First-principles data

an O vacancy near the interface of amorphous HfO2 on amorphous Al2O3, 5.0 Å into the amorphous Al2O3 from interface 1 | HISS (remark: one site in one model; a metastable level in HSE06; the defect moves or rebonds away from this site; includes a wider rearrangement of the stack; an unsure charge correction; a lower structure may be missing; the same calculation in HSE06 missed its lab check) | +2/+1 CTL referenced to the VBM of amorphous HfO<sub>2</sub>: 5.37 eV
amorphous In-Ga-Zn-O (In:Ga:Zn = 5:1:6), Zn atom (with a share of the trapped electrons; neighbours O at 2.00, 2.24 and 2.26 Å; H at 1.67 Å; nearest metal Zn at 2.46 Å; 1.67 Å from the defect) at an O vacancy with one H 2.7 Å away (charge -1; as H on metal; the missing O was bonded to 1 In and 3 Zn; the metals nearest to the vacant site are Zn at 1.6 Å, Zn at 1.8 Å, In at 2.0 Å, Zn at 2.2 Å and Zn at 3.1 Å) | r²SCAN (remark: such values missed their lab check; a learned potential made the glass; it may ionize in a larger cell; metals trap two of the electrons, and in HSE06 such forms are almost never as stable as charge +1) | ⁶⁷Zn quadrupolar coupling constant C_Q: 9.9 MHz | quadrupolar asymmetry parameter η<sub>Q</sub>: 0.41
Ru(0001) with a quarter monolayer of atomic oxygen adsorbed at hcp hollows in a (2×2) arrangement, Cl atom (in Cl4W; bonded to W) of reacted WCl6 (split into Cl4W (on O and Ru) and 2 × Cl (on Ru)), coverage 0.99 per nm² | r2SCAN ΔSCF on r2SCAN+rVV10 geometries (remark: not checked against measurements; other products may be lower) | Cl 2p3/2 BE shift (after adding the work function of the surface without adsorbates, reference: Cl attached to W in WCl<sub>6</sub> vapor): -2.69 eV | Cl 2p3/2 BE shift, initial-state part (adsorbate-free surface WF added, reference: Cl bonded to W in gas-phase WCl<sub>6</sub>): -1.02 eV | electronic relaxation part of the work-function-corrected chlorine 2p3/2 XPS shift vs. Cl attached to W in WCl<sub>6</sub> vapour (Φ of the adsorbate-free surface added): -1.67 eV
single-layer WSe<sub>2</sub>, one impact of a neutral 50 eV Ar atom, incident along the normal, on a line that passes 1.12 Å from Se at the top and 1.16 Å from W 1.7 Å below the top, slab at 0 K, depths below the host's highest atom, negative above it | r2SCAN molecular dynamics (remark: one trajectory, not a mean) | projectile depth at 23.7 fs: -0.49 Å | projectile depth at 30.3 fs: 0.01 Å | projectile depth at 90.8 fs: 1.11 Å | projectile depth at 173.2 fs: -1.06 Å | projectile depth at 243.8 fs: -3.32 Å | projectile depth at 300.1 fs: -5.79 Å
bulk SiGe (F-43m) in which 1.56% of the germanium sites are occupied by vanadium (impurity density 3.7×10²⁰ cm⁻³), ordered alloy, periodic array of neutral dopants, at the undoped r2SCAN lattice, no spin-orbit coupling | LAK on r2SCAN geometries (remark: the same calculation in HSE06 missed its lab check) | Drude effective mass for an equal density of holes in the rigid bands of the undoped host: 0.314 m0 | bare plasma energy for the same number of holes in the rigid bands of the undoped host: 1.27 eV
inward phosphorus diffusion at TaSi<sub>2</sub>(10-12) (Si-terminated), 1.0 P atoms/nm², from its most stable site on the surface to that up to 2.15 Å deep | RPBE on rescaled rev-vdW-DF2 geometries (remark: not checked against measurements) | E<sub>a</sub> (overall, without ZPE): 4.36 eV
amorphous SnO<sub>2</sub> with one added Co atom, charge +2, mean over cells | r²SCAN (remark: a learned potential made the glass) | Bader charge on the cobalt (Co) atom at the migration transition state: 1.25 e | M<sub>tot</sub> at the migration TS: 3 μB | nearest-neighbor distance of Co at the transition state of migration: 1.81 Å | deformation energy of the glass at the diffusion transition state: 2.98 eV
amorphous In-Ga-Zn-O (In:Ga:Zn = 3:2:1), O atom (neighbours Ga at 1.90 Å (which has 5 O), Zn at 1.97 Å (4 O), In at 2.19 Å (6 O), In at 2.23 Å (6 O)), defect-free, quenched sample 8 | r2SCAN ΔSCF (remark: not checked against measurements; a learned potential made the glass) | O 1s XPS binding energy shift vs. the mean over O atoms in the defect-free film: 0.36 eV